Q: What does ωB97M-V/C-PCM//B3LYP-D4 give for the aqueous cleavage of the Si-Cl bond of Si(OSiH3)2(OH)-Cl (a cluster model of SiO2 with leftover Cl) by HF (3 further explicit waters, etchant at 1 mol/L, an alternative to the lowest path found, direct path with no adduct) (remark: this method missed its lab check)?
A: The Gibbs free energy of activation ΔG‡ at 25 °C for the greatest climb from the reactants or any previously reached minimum is 54.2 kJ mol⁻¹.

Q: What does detailed balance with unit sticking on optB88-vdW//rev-vdW-DF2 give for cyclo[CH2CH2CH2CH2CHCH]/tetragonal WSi2(112) (Si-terminated) (remark: the same calculation in rev-vdW-DF2 missed its lab check on binding energies)?
A: The lg(k_des/s⁻¹) at T = 200 °C is 4.2, the lg(k_des/s⁻¹) at T = 300 °C is 6.6 and the lg(k_des/s⁻¹) at T = 400 °C is 8.2.

Q: What does RPBE+D4 give for S at the coincidence interface between Cu(111) and bilayer graphene (one solute atom per 0.66 nm², matched at 12:13 surface cells, rotated by 16.1°, graphene strained by -1.5% and -1.5%) (remark: not checked against measurements; an idealized interface, with no sites tried inside the graphene)?
A: The minimum segregation energy over all sites, relative to a substitutional site in bulk Cu (negative if bound) is -1.45 eV.

Task: estimate the ωB97X-D3(BJ) result for the post-reactive complex in the gas-phase reaction of MoF6 with H2O2 to give Mo(OOH)F5 and HF (singlet).
Answer: entropy relative to the separated reactants at 298 K and 1 bar -145.4 J/(mol K) and net Hirshfeld charge on the first reactant moiety -0.16 e

Q: What does harmonic transition-state theory on RPBE//rev-vdW-DF2 give for CH3CH2OH* + O* → CH3CH2O* + OH* on W(110)?
A: The log10 kb (s⁻¹ per site, unit coverages) at 300 °C is 10.0.

Task: estimate the r2SCAN result for an oxygen–tin defect pair (O_i–Sn_In) in bixbyite indium oxide (charge -1, on the In site with 6 O at 2.13 to 2.23 Å) (remark: such values missed their lab check).
Answer: O 1s binding energy shift relative to defect-free bulk in the initial-state approximation (single atom 3.2 Å from the defect centre) -0.61 eV, O 1s binding energy shift relative to defect-free bulk in the initial-state approximation (single atom 3.3 Å from the defect centre) -0.23 eV, oxygen 1s initial-state core-level shift (CLS) in binding energy with respect to the pristine crystal, for the one atom with the lower value among 2 inequivalent types 3.4 Å from the center of the defect -0.90 eV and initial-state chemical shift of the oxygen 1s binding energy, referenced to the perfect lattice, for the atom with the higher value of 2 distinct kinds lying 3.4 Å from the centre of the defect -0.62 eV

Task: estimate the PBE0-D3(BJ)/SMD//B3LYP-D4 result for aqueous H2O2 oxidation of the Ge-Si bond in a Ge(OSiH3)(SiH3)2-SiH3 cluster representing SiGe with a native oxide layer (3 further explicit waters, etchant at 1 mol/L, multistep oxidation) (remark: this method missed its lab check; no saddle was found, so a constrained structure stands in for it).
Answer: G_rel(TS2) at 25 °C (Ge–Si bond rupture, isolated reactants = 0) 82.6 kJ mol⁻¹

Q: What does scalar-relativistic r2SCAN give for the isolated neutral Sn–Xe diatomic system (lowest electronic state found, the interaction energy over the bare nuclei's repulsion) (remark: not checked against measurements)?
A: The interatomic screening function at 2.4 Å separation is 0.000109, the interatomic screening function at 2.6 Å separation is 4.58e-05, the interatomic screening function at 2.8 Å separation is 1.27e-05, the interatomic screening function at 3 Å separation is -3.22e-06 and the interatomic screening function at 3.25 Å separation is -1.04e-05.

Q: What does LAK on r2SCAN geometries give for an O atom (bonded to 1 In and 2 Ga at 1.84 to 2.12 Å) in amorphous InGaZnO_x (In/Ga/Zn molar ratio 1/3/2) (defect-free, quenched sample 5) (remark: such values missed their lab check; a learned potential made the glass)?
A: The ¹⁷O quadrupolar coupling constant C_Q is 5.75 MHz.

Task: estimate the PBE0-D3(BJ)//ωB97X-D3(BJ) result for the gas-phase ligand exchange SiHCl3 + TiCl4 → SiCl4 + TiHCl3 (remark: not checked against measurements).
Answer: ΔH_rxn at 298 K 87.5 kJ mol⁻¹

Q: What does transition-state theory on r2SCAN+rVV10 give for the reaction Ru(dmbd)(CO)3 → Ru(dmbd)(CO)2* + CO* (Ru(dmbd)(CO)3 = tricarbonyl(2,3-dimethylbutadiene)ruthenium) at a full inhibitor layer of acetylacetone (enol) (bound by Hacac → C5H7O2* + ½ H2; 2.7 per nm²), less one molecule per cell, on bare Cu(111) (1.48 nm² cell, gas at 10 Pa) (remark: not checked against measurements; from a constrained structure, not a true saddle; the inhibitors move aside, over an unknown barrier; with estimated vibrations)?
A: The activation energy for reaction out of the adsorbed state from the Arrhenius equation at 250 °C is 0.25 eV, the log10(A / s⁻¹) for the reaction from the adsorbed state at 250 °C is 11.1, the log k (base 10, k in s⁻¹) for the surface reaction from the adsorbed state at 250 °C is 8.6, the log10(k_−1/s⁻¹) for the reverse step at 250 °C is 6.8 and the log10(r_fwd / s⁻¹) per site at 250 °C, reverse reaction neglected is 3.2.

Task: estimate the PBE0-D3(BJ) result for the gas-phase reaction GeCl3(OEt) → GeCl3(OH) + C2H4 (remark: not checked against measurements).
Answer: single-step enthalpy barrier at 298 K 240.0 kJ mol⁻¹ and one-step activation entropy at 298 K and 1 bar 10 J/(mol K)

Q: What does RPBE//r2SCAN+rVV10 give for the etch step (*Si)SiH2F + HF(g) + H2O(g) → *SiH + H2O(g) + SiH2F2(g) (HF breaking the last Si-Si back bond, with H2O as the proton's relay) on H-Si(111) surface with each top Si atom singly terminated (1.15 nm² cell) (remark: not checked against measurements)?
A: The energy of co-adsorption of both molecules prior to reaction (exothermic negative) is -0.28 eV, the relative energy of the separated products (separated reactants = 0) is -1.36 eV, the ΔE_rxn from isolated reactants to adsorbed products (before desorption) is -1.20 eV and the total desorption energy of the two gaseous products is -0.16 eV.

Task: estimate the HSE06 on r2SCAN geometries result for an O atom (bonded to 3 In at 2.08 to 2.18 Å) in amorphous InGaZnO_x (In/Ga/Zn molar ratio 2/3/1) (defect-free, quenched sample 1) (remark: such values missed their lab check; a learned potential made the glass).
Answer: ¹⁷O quadrupolar coupling constant C_Q -4.64 MHz

Q: What does HSE06 + transition-state theory with r2SCAN prefactors give for H_i in a-In-Ga-Zn-O (In:Ga:Zn = 1:4:1) (174-atom sample no. 1) (remark: a learned potential made the glass; the activation energy is too high, to judge by measurements)?
A: The log₁₀ D_eff (cm² s⁻¹) at 100 °C, accounting for trapping in charge state -1, with the Fermi level at the conduction-band minimum is -17.5, the log₁₀ D_eff (cm² s⁻¹) at 200 °C, accounting for trapping in charge state -1, with the Fermi level at the conduction-band minimum is -14.1, the log₁₀ D_eff (cm² s⁻¹) at 300 °C, accounting for trapping in charge state -1, with the Fermi level at the conduction-band minimum is -11.9 and the log₁₀ D_eff (cm² s⁻¹) at 400 °C, accounting for trapping in charge state -1, with the Fermi level at the conduction-band minimum is -10.5.

Q: What does PBEsol give for a vacancy–boron defect pair (Vac_Sc–B_Sc) in C-type scandium oxide (in the lowest form on its migration path) (remark: a rival form or path lies close; not checked against measurements)?
A: The minimum principal component of the elastic dipole tensor, charge state -3, Fermi level at the valence band maximum (positive for expansion) is 3.4 eV, the intermediate principal double-force moment of the defect (elastic dipole, positive = expansive), charge -3, Fermi level at the top of the valence band is 7.8 eV and the highest principal component of the elastic dipole tensor, P_max (charge state -3, Fermi level at the valence band maximum, positive for expansion of the host) is 12.9 eV.

Task: estimate the r2SCAN+rVV10 result for wurtzite AlN doped with Si (12.5% of cation sites), charge-compensated by cation vacancies (4.17% of cation sites) (stress-free, one quasi-random Al40Si6N48 cell, lowest unconstrained path found for polarization reversal in 48 formula units).
Answer: volume per cation site at the transition state 20.75 Å3, c/a at the transition state 1.620 and theoretical band gap (at the transition state) 3.30 eV

Task: estimate the LAK on r2SCAN geometries result for a Ga atom (neighbours O at 1.89, 1.93, 1.99, 2.03, 2.05 and 2.11 Å; nearest metal Ga at 2.86 Å; 4.51 Å from the defect) at an O vacancy (charge +1; the missing O was bonded to 2 Ga and 1 Zn; nearest metals Ga at 1.7 Å, Ga at 1.8 Å, Zn at 2.0 Å, In at 3.7 Å and Zn at 3.8 Å) in amorphous InGaZnO4 (remark: a learned potential made the glass; this form is never the stable one in HSE06).
Answer: s contribution to the local spin moment in the PAW sphere 0.002 electrons, l = 1 projected spin population in the atom's PAW augmentation sphere 0.001 electrons and d-orbital spin population in the atom's PAW sphere 0.001 electrons

Q: What does r2SCAN+rVV10 give for a 3-atom Pd cluster on α-cristobalite SiO2(101) with 4.9 single silanols per nm² (remark: this method missed its lab check; reactions weren't searched for, so a lower one may exist)?
A: The energy of the surface-bond-breaking configuration relative to the lowest-energy intact configuration is -0.51 eV.

Q: What does harmonic transition-state theory on r2SCAN+rVV10//rev-vdW-DF2 give for CH3C(CH)CH2(ads) → CH3CCH2(ads) + CH(ads) on mixed-terminated (N/Ti) TiN(100) (remark: the same calculation in rev-vdW-DF2 missed its lab check on barriers)?
A: The log10 of the forward rate constant in s⁻¹ at 200 °C is -7.7, the log10 of the forward rate constant in s⁻¹ at 300 °C is -4.2, the log10 of the forward rate constant in s⁻¹ at 400 °C is -1.7 and the log10 kb (s⁻¹ per site, unit coverages) at 300 °C is 5.7.

Task: estimate the r2SCAN+rVV10 result for pseudomorphic Ta/Au(111) (remark: this method missed its lab check on wetting).
Answer: energy cost per film atom of growing monolayer 1 from strain-free bulk metal (negative when wetting is favoured) 0.95 eV, formation energy per atom of monolayer 2 relative to the unstrained bulk metal -0.16 eV, formation energy per atom of monolayer 3 relative to the unstrained bulk metal 0.12 eV, energy per unit area to cover the bare substrate with one monolayer taken from the bulk metal 2.08 J m⁻², binding energy per atom of the first monolayer relative to free atoms (positive = bound) 7.36 eV and energy per atom for the first ML to go subsurface, under the outermost substrate layer -0.91 eV

Task: estimate the r2SCAN result for an unsupported (111) film with a thickness of 1.24 nm, made of cubic nickel disilicide (No. 225) (12 atomic layers, both faces Si-terminated and cut 0.78 Å above the next Ni layer, 300 K, current along [10-1]) (remark: not checked against measurements).
Answer: ballistic conductance normalised to width 7.70 G₀/nm, specific ballistic conductance Gb/A 0.480 ×10¹⁵ S/m², (G_bal/A)/(G_bal/A)_bulk 0.870 and conductivity normalised by its bulk value at the same constant τ 0.859

Task: estimate the r2SCAN+rVV10//rev-vdW-DF2 result for Rh(acac)3 adsorbed on Rh(111) precovered with 3.8 NH per nm² (1.57 nm² cell, acac: acetylacetonate) (remark: the same calculation in rev-vdW-DF2 missed its lab check on clean surfaces; the slab's lower magnetic state isn't used).
Answer: adsorption energy, with more negative values meaning stronger binding -2.28 eV and coverage-induced change in adsorption energy from the clean surface (positive if weaker) 1.00 eV

Q: What does r2SCAN+rVV10 with HSE06 band edges give for Pb on Sn's site in alpha-SnO (P4/nmm) (with the pure elements as reservoirs) (remark: an unsure finite-size correction; not checked against measurements)?
A: The defect formation energy E^f for a mid-gap Fermi level is 0.20 eV and the most stable charge state with the Fermi level at midgap is 0.00 e.

Task: estimate the ωB97X-D3(BJ) result for the gas-phase formation of MoBr3Cl and SiH2BrCl from MoBr4 and SiH2Cl2 via ligand exchange.
Answer: internuclear separation of the reacting Mo–Br bond in the first reactant 2.36 angstrom, Mayer bond order of the reacting Mo-Br bond in the first reactant 1.17, Hirshfeld charge q_Mo in reactant 1 0.49 e, Si–Cl bond length (reacting bond, second reactant) 2.04 angstrom, Mayer bond order of the reacting Si-Cl bond in the second reactant 1.18 and silicon partial charge in reactant 2 (Hirshfeld scheme) 0.35 e

Q: What does r2SCAN+rVV10 give for wurtzite AlN with 8.33% Ca and 8.33% Ti on the cation sublattice (stress-free, one quasi-random Al40Ca4Ti4N48 cell)?
A: The average effective coordination number of Al is 3.9, the d_mean(Al), bond length is 1.896 angstrom, the average effective coordination number of Ca is 4.0, the d_mean(Ca), bond length is 2.240 angstrom, the average effective coordination number of Ti is 4.0 and the d_mean(Ti), bond length is 1.937 angstrom.

Task: estimate the B2GP-PLYP-D3(BJ)//ωB97X-D3(BJ) result for the gas-phase dissociative electron attachment e⁻ + Si(tBu)Cl3 → SiCl3⁻ + tBu (remark: not checked against measurements).
Answer: thermochemical threshold at 0 K 0.79 eV

Task: estimate the r2SCAN+rVV10 with HSE06 band edges result for substitutional vanadium on the germanium site in cristobalite-like germanium diselenide (No. 122) (remark: less sure for a partly filled d or f shell; this method missed its lab check).
Answer: transition level ε(1+/0) measured from the VBM 0.42 eV, transition level ε(1+/0) measured down from the CBM 1.95 eV, transition level ε(0/1−) measured from the VBM 1.33 eV and transition level ε(0/1−) measured down from the CBM 1.04 eV

Q: What does HSE06 (partly with r2SCAN force constants) + T-matrix and Boltzmann transport give for substitutional titanium on the carbon site (Ti_C) in 4H-silicon carbide (No. 186) (4H polytype, hexagonal (h) C site, charge +2, Ti relaxed off the site, like an interstitial beside a vacancy, no free-carrier scattering, 1e20 defects/cm³, averaged over directions) (remark: the same calculation in r2SCAN missed its lab check on dopants that give free carriers; the defect's scattering is probably a little low; from a small supercell, whose images affect the defect strongly)?
A: The lattice thermal conductivity reduction at 300 K is 65 % and the additional thermal resistivity at 300 K is 3.9 m K/kW.

Task: estimate the PBEsol result for polar orthorhombic (Pca21) HfO2 with Pb on 3.12% of the cation sites and compensating vacancies on 1.56% of the O sites (stress-free, one quasi-random Hf31PbO63 cell, single domain, axis 1 the long one and 3 along the polarization as counted from fluorite) (remark: not checked against measurements).
Answer: elastic stiffness constant C11 371 GPa, elastic stiffness constant C22 368 GPa, elastic stiffness constant C33 367 GPa, elastic stiffness constant C23 121 GPa, elastic stiffness constant C13 110 GPa and elastic stiffness constant C12 140 GPa

Task: estimate the RPBE//rev-vdW-DF2 result for the reaction Ru(MeCp)2(g) + 31 O3(g) → Ru(s) + 12 CO2(g) + 31 O2(g) + 7 H2O(g) (remark: this method missed its lab check, putting depositions too far uphill).
Answer: electronic contribution to the reaction energy -109.16 eV, Gibbs reaction energy at 200 °C, all gases at 1 bar each -121.06 eV, Gibbs reaction energy at 300 °C, all gases at 1 bar each -123.67 eV and Gibbs reaction energy at 400 °C, all gases at 1 bar each -126.20 eV

Q: What does r2SCAN-D4//ωB97X-D3(BJ) give for the gas-phase dissociative ionization e⁻ + W(PF3)2 → W(PF3)⁺ + PF3 + 2 e⁻ (remark: not checked against measurements)?
A: The thermochemical threshold at 0 K is 8.77 eV.